Relaxed structures from a DFT study of Ti substituting for Cu at the coincidence interface of Al-terminated θ-CuAl2(001) with O-terminated α-quartz SiO2(0001)

They can include metastable forms and reference structures, such as a clean host or a free molecule. Learned potentials proposed many of the starting structures, and made any amorphous part.

A slab (Al60Cu29O60Si25Ti, net moment 1.7 μB), relaxed in r2SCAN with the first 33 atoms held:
175
Lattice="6.0007 6.0007 0 -12.0015 6.0007 0 0 0 34.44" pbc="T T F"
Si 0.973 8.276 14.96
Si -8.948 5.575 15.169
Si -3.844 6.82 15.224
Si -0.735 3.488 15.343
Si -7.188 10.127 15.366
O -0.461 8.734 15.455
O -10.153 6.341 15.935
O -2.442 6.659 16.078
O 3.544 3.689 16.25
O -8.274 4.513 16.232
O -5.091 6.608 16.162
O 2.003 7.923 16.155
O 0.512 3.317 16.334
O -2.027 3.926 16.295
Al -1.923 8.589 16.326
O -5.868 10.186 16.315
Al -11.251 5.637 17.222
Cu -9.641 8.009 17.177
Al -3.192 2.905 17.411
Al -2.028 5.475 17.397
Cu 2.129 6.307 17.576
Al 0.736 4.32 17.81
Al -5.433 6.169 17.845
Al 3.356 4.197 17.956
Al -7.807 4.883 18.028
Cu -5.854 8.768 18.124
Cu 0.384 1.928 18.578
Cu -5.693 3.621 18.627
Al 4.371 6.695 18.581
Al -0.073 6.829 18.58
Al -7.758 7.617 18.769
Cu -3.624 4.786 19.001
Al -4.044 9.908 18.999
O -8.607 7.803 6.534
O -3.5 9.715 6.497
O -0.258 0.672 6.573
O -3.267 3.972 6.567
O 1.559 5.709 6.679
O -10.902 6.511 7.407
O -6.265 7.836 7.603
O -2.167 4.129 7.74
O 2.677 5.839 7.832
Si -4.073 9.257 7.903
Si -7.906 7.773 7.984
Si -3.747 4.034 8.111
O -5.75 9.107 8.078
Si -0.338 0.579 8.184
Si 1.147 5.428 8.218
O -3.459 7.809 8.33
O -4.452 5.334 8.733
O -4.338 2.753 8.847
O 0.858 3.97 8.791
O -8.236 6.427 8.814
O 5.206 5.31 9.001
O -8.239 9.006 8.988
O -0.684 1.853 9.09
O 0.291 6.52 9.052
O -3.818 10.3 9.142
Si -3.895 6.706 9.399
Si -0.029 3.115 9.833
Si -7.514 10.154 9.84
Si -8.95 5.441 9.856
Si 0.898 7.783 9.877
O -2.596 6.331 10.29
O -1.212 4.04 10.401
O -5.058 7.264 10.375
O -7.791 4.75 10.747
O 3.324 4.896 10.693
O -0.261 8.587 10.651
O -9.929 6.254 10.876
O 1.95 7.183 10.943
O -6.461 9.516 10.898
O 0.881 2.591 11.068
Si -1.937 5.209 11.223
Si -5.687 8.235 11.477
Si -6.906 3.726 11.588
Si 2.693 5.964 11.698
Si -10.465 7.374 11.902
O -3.103 4.442 12.047
O -0.882 5.972 12.179
O -5.737 4.554 12.346
O -6.723 7.33 12.341
O -4.511 8.783 12.452
O 1.607 5.116 12.574
O 3.807 6.692 12.606
O -1.877 9.016 12.702
O -9.252 7.949 12.829
O 0.416 0.74 12.903
Si -4.311 4.619 13.085
Si 0.267 5.689 13.272
Si -3.317 9.239 13.383
Si -7.78 7.763 13.475
Si -1.004 0.797 13.673
O -4.025 6.044 13.836
O -9.487 4.76 13.883
O 0.761 7.034 13.977
O -7.144 9.104 14.12
O -4.251 3.467 14.193
O -0.402 4.702 14.353
O -1.113 2.177 14.514
O -7.862 6.651 14.663
O 4.767 5.63 14.765
O -3.392 8.396 14.838
Cu -1.879 8.479 18.867
Cu -9.742 6.335 19.158
Cu -1.059 4.252 19.497
Cu -4.077 7.396 19.541
Cu 2.032 7.67 19.6
Cu -7.013 10.38 19.682
Al -2.103 6.313 20.648
Al 0.908 5.415 20.759
Al -6.02 8.353 20.837
Al -0.21 2.283 20.904
Al 2.871 3.529 20.916
Al -5.115 5.414 20.877
Al -0.111 8.422 20.875
Al -3.13 3.478 21.034
Al 3.868 6.316 21.066
Al -7.962 6.388 21.067
Al -2.861 9.237 21.101
Al -4.874 11.195 21.145
Cu -10.078 7.409 21.913
Cu -1.066 4.357 22.014
Cu -7.001 4.396 22.114
Cu -4.037 7.346 22.083
Cu 1.882 7.382 22.083
Cu -7.005 10.352 22.09
Al -0.167 6.391 23.147
Al 0.969 3.39 23.18
Al -3.113 5.311 23.215
Al -8.013 8.326 23.207
Al -0.089 0.472 23.262
Al -2.07 2.293 23.309
Al -5.019 3.413 23.305
Al 2.899 5.282 23.3
Al -9.065 5.353 23.338
Al -6.067 6.441 23.315
Al -4.957 9.406 23.294
Al -1.94 8.332 23.399
Cu -1.148 4.292 24.469
Cu -7.02 4.424 24.545
Cu 1.862 7.295 24.531
Cu -10.047 7.41 24.467
Cu -4.018 7.378 24.491
Cu -6.991 10.409 24.456
Al 0.958 5.128 25.323
Al -1.973 6.365 25.531
Al 3.072 3.417 25.584
Al -6.025 8.351 25.632
Al -4.938 11.377 25.582
Al -3.188 3.284 25.704
Al -4.956 5.343 25.69
Al 3.96 6.404 25.714
Al -7.967 6.537 25.659
Al -0.127 8.408 25.721
Al -3.028 9.444 25.713
Al -0.092 2.367 25.753
Cu -6.845 10.411 26.88
Cu -7.05 4.545 26.996
Cu -0.939 4.472 27.028
Cu -3.852 7.378 26.968
Cu -9.982 7.612 26.998
Ti 1.597 6.854 27.207
Al 1.429 3.995 27.73
Al -9.228 5.459 27.846
Al 0.035 0.529 27.886
Al -2.128 2.246 27.922
Al -3.192 5.139 27.865
Al -5.991 6.55 27.929
Al -4.97 9.355 27.941
Al -5.056 3.337 28.019
Al -0.966 6.861 28.032
Al -7.849 8.442 27.959
Al 3.583 5.528 28.319
Al -2.389 8.983 28.372

A slab (Al60Cu29O60Si25Ti, net moment 1.7 μB), relaxed in r2SCAN with the first 33 atoms held:
175
Lattice="6.0007 6.0007 0 -12.0015 6.0007 0 0 0 34.44" pbc="T T F"
Si 0.973 8.276 14.96
Si -8.948 5.575 15.169
Si -3.844 6.82 15.224
Si -0.735 3.488 15.343
Si -7.188 10.127 15.366
O -0.461 8.734 15.455
O -10.153 6.341 15.935
O -2.442 6.659 16.078
O 3.544 3.689 16.25
O -8.274 4.513 16.232
O -5.091 6.608 16.162
O 2.003 7.923 16.155
O 0.512 3.317 16.334
O -2.027 3.926 16.295
Al -1.923 8.589 16.326
O -5.868 10.186 16.315
Al -11.251 5.637 17.222
Cu -9.641 8.009 17.177
Al -3.192 2.905 17.411
Al -2.028 5.475 17.397
Cu 2.129 6.307 17.576
Al 0.736 4.32 17.81
Al -5.433 6.169 17.845
Al 3.356 4.197 17.956
Al -7.807 4.883 18.028
Cu -5.854 8.768 18.124
Cu 0.384 1.928 18.578
Cu -5.693 3.621 18.627
Al 4.371 6.695 18.581
Al -0.073 6.829 18.58
Al -7.758 7.617 18.769
Cu -3.624 4.786 19.001
Al -4.044 9.908 18.999
O -8.609 7.805 6.537
O -3.503 9.715 6.498
O -0.246 0.704 6.58
O -3.259 3.981 6.572
O 1.53 5.705 6.673
O -10.895 6.533 7.422
O -6.268 7.828 7.607
O -2.167 4.126 7.753
O 2.661 5.832 7.816
Si -4.077 9.253 7.901
Si -7.91 7.769 7.987
Si -3.75 4.033 8.113
O -5.754 9.102 8.073
Si -0.338 0.585 8.189
Si 1.134 5.421 8.216
O -3.461 7.805 8.327
O -4.454 5.331 8.74
O -4.352 2.748 8.833
O 0.851 3.963 8.79
O -8.238 6.421 8.815
O 5.199 5.303 8.98
O -8.241 8.999 8.995
O -0.693 1.846 9.111
O 0.286 6.513 9.06
O -3.822 10.295 9.142
Si -3.897 6.706 9.399
Si -0.032 3.114 9.841
Si -7.514 10.155 9.836
Si -8.955 5.437 9.856
Si 0.894 7.782 9.873
O -2.596 6.333 10.29
O -1.21 4.043 10.409
O -5.058 7.267 10.376
O 3.327 4.904 10.688
O -0.262 8.589 10.651
O -7.798 4.747 10.751
O -9.935 6.253 10.874
O 1.953 7.191 10.937
O -6.458 9.523 10.895
O 0.882 2.594 11.073
Si -1.94 5.212 11.226
Si -5.688 8.239 11.475
Si -6.909 3.725 11.588
Si 2.693 5.97 11.693
Si -10.467 7.373 11.903
O -3.109 4.445 12.045
O -0.889 5.978 12.185
O -5.741 4.555 12.348
O -6.726 7.334 12.337
O -4.513 8.784 12.453
O 1.603 5.12 12.564
O 3.802 6.696 12.608
O -1.878 9.013 12.703
O -9.254 7.945 12.831
O 0.413 0.739 12.903
Si -4.314 4.62 13.085
Si 0.266 5.691 13.27
Si -3.318 9.238 13.384
Si -7.781 7.762 13.475
Si -1.007 0.797 13.672
O -4.025 6.045 13.836
O -9.487 4.76 13.883
O 0.762 7.032 13.979
O -7.145 9.103 14.12
O -4.252 3.468 14.193
O -0.399 4.7 14.351
O -1.113 2.176 14.516
O -7.86 6.649 14.662
O 4.765 5.629 14.764
O -3.392 8.397 14.839
Cu -1.877 8.484 18.876
Cu -9.745 6.338 19.166
Cu -1.037 4.247 19.51
Cu -4.074 7.408 19.504
Cu 2.041 7.692 19.591
Cu -7.039 10.345 19.717
Al -2.111 6.318 20.604
Al -5.138 5.431 20.829
Al 0.957 5.447 20.753
Al -6.003 8.341 20.841
Al -0.173 2.283 20.917
Al -0.098 8.392 20.897
Al -3.12 3.514 21.039
Al 2.866 3.508 20.961
Al 3.911 6.283 21.088
Al -7.965 6.385 21.072
Al -2.884 9.261 21.117
Al -4.919 11.203 21.128
Cu -10.074 7.383 21.949
Cu -1.017 4.404 21.99
Cu -4.017 7.317 22.049
Cu -6.99 4.388 22.117
Cu 1.941 7.4 22.056
Cu -7.002 10.311 22.169
Al 1.017 3.405 23.227
Al -3.063 5.335 23.222
Al -0.037 6.397 23.224
Al -0.091 0.412 23.294
Al -1.993 2.324 23.266
Al -4.983 3.438 23.31
Al -9.081 5.332 23.338
Al -6.057 6.398 23.284
Al -8.044 8.286 23.256
Al -1.904 8.275 23.344
Al -4.931 9.384 23.262
Al 2.921 5.267 23.371
Cu -1.026 4.376 24.384
Cu -3.993 7.342 24.469
Cu -10.076 7.389 24.489
Cu 1.998 7.353 24.476
Cu -7.004 4.382 24.562
Cu -6.996 10.315 24.594
Al -6.125 8.17 25.39
Al -3.068 9.425 25.545
Al -0.151 2.336 25.6
Al -3.128 3.486 25.581
Al 1.018 5.296 25.62
Al -1.959 6.436 25.582
Al 4.017 6.312 25.729
Al -8.176 6.354 25.734
Al -0.052 8.327 25.672
Al -5.011 11.379 25.709
Al 2.972 3.367 25.758
Al -5.056 5.42 25.792
Cu -1.097 4.44 26.811
Cu 1.985 7.359 26.935
Cu -10.19 7.407 26.968
Cu -4.119 7.548 26.996
Cu -7.111 4.484 27.094
Ti -6.72 9.962 27.307
Al -6.4 7.065 27.817
Al -2.091 2.524 27.939
Al -4.935 3.456 27.909
Al -3.149 5.368 27.851
Al -1.798 8.139 27.851
Al -0.347 0.54 27.957
Al 0.735 3.417 27.997
Al 2.897 5.216 27.972
Al 0.054 6.279 28
Al -4.088 9.857 28.02
Al -8.691 5.937 28.478
Al -8.646 8.576 28.451

A slab (Al60Cu29O60Si25Ti, net moment 1.7 μB), relaxed in r2SCAN with the first 33 atoms held:
175
Lattice="6.0007 6.0007 0 -12.0015 6.0007 0 0 0 34.44" pbc="T T F"
Si 0.973 8.276 14.96
Si -8.948 5.575 15.169
Si -3.844 6.82 15.224
Si -0.735 3.488 15.343
Si -7.188 10.127 15.366
O -0.461 8.734 15.455
O -10.153 6.341 15.935
O -2.442 6.659 16.078
O 3.544 3.689 16.25
O -8.274 4.513 16.232
O -5.091 6.608 16.162
O 2.003 7.923 16.155
O 0.512 3.317 16.334
O -2.027 3.926 16.295
Al -1.923 8.589 16.326
O -5.868 10.186 16.315
Al -11.251 5.637 17.222
Cu -9.641 8.009 17.177
Al -3.192 2.905 17.411
Al -2.028 5.475 17.397
Cu 2.129 6.307 17.576
Al 0.736 4.32 17.81
Al -5.433 6.169 17.845
Al 3.356 4.197 17.956
Al -7.807 4.883 18.028
Cu -5.854 8.768 18.124
Cu 0.384 1.928 18.578
Cu -5.693 3.621 18.627
Al 4.371 6.695 18.581
Al -0.073 6.829 18.58
Al -7.758 7.617 18.769
Cu -3.624 4.786 19.001
Al -4.044 9.908 18.999
O -8.612 7.803 6.538
O -3.505 9.716 6.5
O -0.248 0.69 6.575
O -3.263 3.972 6.569
O 1.529 5.703 6.669
O -10.897 6.515 7.416
O -6.268 7.829 7.606
O -2.166 4.125 7.745
O 2.66 5.832 7.811
Si -4.078 9.254 7.904
Si -7.91 7.766 7.986
Si -3.747 4.031 8.113
O -5.755 9.101 8.077
Si -0.338 0.579 8.185
Si 1.134 5.424 8.213
O -3.461 7.806 8.33
O -4.451 5.331 8.736
O -4.341 2.749 8.845
O 0.853 3.967 8.792
O -8.238 6.417 8.811
O 5.19 5.304 8.983
O -8.241 8.995 8.997
O -0.685 1.845 9.101
O 0.286 6.518 9.053
O -3.824 10.295 9.146
Si -3.896 6.704 9.399
Si -0.031 3.113 9.837
Si -7.515 10.15 9.837
Si -8.954 5.436 9.857
Si 0.896 7.78 9.876
O -2.595 6.33 10.29
O -1.215 4.037 10.403
O -5.057 7.263 10.377
O -7.796 4.746 10.75
O 3.326 4.894 10.694
O -0.26 8.586 10.653
O -9.931 6.255 10.875
O 1.95 7.18 10.94
O -6.455 9.521 10.894
O 0.879 2.593 11.073
Si -1.938 5.208 11.223
Si -5.687 8.237 11.475
Si -6.908 3.724 11.589
Si 2.694 5.963 11.697
Si -10.466 7.373 11.903
O -3.105 4.443 12.047
O -0.881 5.97 12.179
O -5.739 4.555 12.347
O -6.725 7.334 12.338
O -4.511 8.783 12.453
O 1.608 5.115 12.575
O 3.806 6.693 12.606
O -1.877 9.013 12.704
O -9.254 7.948 12.831
O 0.415 0.738 12.904
Si -4.313 4.619 13.086
Si 0.268 5.689 13.272
Si -3.317 9.238 13.384
Si -7.781 7.763 13.474
Si -1.005 0.797 13.672
O -4.026 6.045 13.836
O -9.487 4.76 13.883
O 0.76 7.035 13.975
O -7.145 9.104 14.12
O -4.252 3.469 14.194
O -0.401 4.704 14.354
O -1.112 2.177 14.514
O -7.862 6.651 14.662
O 4.764 5.631 14.766
O -3.392 8.397 14.839
Cu -1.894 8.469 18.867
Cu -9.755 6.352 19.198
Cu -1.037 4.283 19.501
Cu -4.095 7.389 19.549
Cu 2.031 7.712 19.585
Cu -7.009 10.362 19.693
Al -2.129 6.312 20.631
Al 0.964 5.45 20.75
Al -0.179 2.31 20.884
Al 2.885 3.524 20.916
Al -5.13 5.388 20.869
Al -6.018 8.329 20.859
Al -0.119 8.382 20.877
Al -3.095 3.516 21.031
Al -7.953 6.349 21.058
Al 3.917 6.314 21.078
Al -2.903 9.177 21.121
Al -4.88 11.149 21.151
Cu -10.068 7.383 21.86
Cu -1.002 4.414 21.981
Cu -7.017 4.332 22.104
Cu -4.051 7.293 22.139
Cu 1.935 7.409 22.054
Cu -7.001 10.326 22.122
Al 1.052 3.411 23.149
Al -1.949 2.327 23.232
Al -3.028 5.314 23.233
Al -0.058 6.43 23.226
Al -8.005 8.311 23.217
Al -0.059 0.415 23.258
Al -5.006 3.409 23.278
Al -9.092 5.253 23.298
Al 2.924 5.292 23.343
Al -6.12 6.402 23.269
Al -4.987 9.323 23.337
Al -1.997 8.246 23.434
Cu -0.956 4.394 24.381
Cu -10.01 7.353 24.382
Cu 2.005 7.386 24.48
Cu -6.991 10.35 24.509
Cu -7.112 4.287 24.568
Cu -4.077 7.269 24.592
Al -5.002 5.144 25.408
Al 0.008 2.32 25.541
Al 1.105 5.328 25.542
Al -2.895 3.43 25.558
Al 2.996 3.372 25.623
Al -7.972 6.396 25.565
Al 4.082 6.475 25.64
Al -4.94 11.326 25.639
Al -1.949 6.384 25.707
Al -6.087 8.345 25.759
Al -0.008 8.358 25.831
Al -3.163 9.262 25.79
Cu -0.812 4.364 26.812
Cu -9.919 7.36 26.871
Cu 2.112 7.581 26.984
Cu -7.025 10.468 26.954
Cu -6.9 4.445 27.089
Ti -4.251 6.868 27.268
Al -4.475 3.98 27.771
Al 2.839 5.395 27.832
Al 0.063 0.428 27.929
Al -1.742 2.373 27.894
Al 1.07 3.354 27.878
Al -9.159 5.207 27.866
Al 0.186 6.411 27.928
Al -1.953 8.198 27.939
Al -5.003 9.355 28.033
Al -6.792 6.79 28.089
Al -8.359 8.829 28.237
Al -2.28 5.501 28.343
